formula  symmetry  case  method  strain energy [meV/atom]  tension-positive uniaxial stress [GPa]
trigonal Zn4S2SeTe  P3m1  +4.5% uniaxial deformation along [0001], cell otherwise fixed  DFT (PBEsol)  15.81  5.216